DFT results

* the reaction TiCl4* + AlH2* → AlH2Cl* + TiCl3* on Al-terminated Al3Ti(110): rev-vdW-DF2 Ti-Cl bond length in the transition state (breaking bond) 3.79 Å, d(Cl–Al) at the transition state for the incipient bond 2.26 Å, magnitude of the imaginary vibrational wavenumber at the saddle point, slab kept rigid 36 1/cm, total net Bader charge of the adsorbed species in the TS geometry -2.01 e, ZPE correction to E_a,fwd -0.01 eV
* the reaction TiCpCl3* + SiH3* → TiCpCl2* + SiH3Cl* on Si-terminated TiSi(210) (axes b < c < a): rev-vdW-DF2 Ti-Cl bond length in the transition state (breaking bond) 3.62 Å, d(Cl–Si) at the transition state for the incipient bond 2.77 Å, magnitude of the imaginary vibrational wavenumber at the saddle point, slab kept rigid 86 1/cm, total net Bader charge of the adsorbed species in the TS geometry -1.01 e, ZPE correction to E_a,fwd 0.00 eV
* reaction Ti(NH2)CpCl2* → Ti(NH2)CpCl* + Cl* on N/Ti-terminated TiN(100): rev-vdW-DF2 Ti-Cl bond length in the transition state (breaking bond) 3.28 Å, magnitude of the imaginary vibrational wavenumber at the saddle point, slab kept rigid 55 1/cm, total net Bader charge of the adsorbed species in the TS geometry -0.73 e, ZPE correction to E_a,fwd -0.02 eV
* the reaction TiCl* + H* → Ti* + HCl* on Si-terminated C49-TiSi2(021) (axes a < c < b): rev-vdW-DF2 Ti-Cl bond length in the transition state (breaking bond) 3.54 Å, d(Cl–H) at the transition state for the incipient bond 1.63 Å, magnitude of the imaginary vibrational wavenumber at the saddle point, slab kept rigid 840 1/cm, total net Bader charge of the adsorbed species in the TS geometry 0.54 e, ZPE correction to E_a,fwd -0.10 eV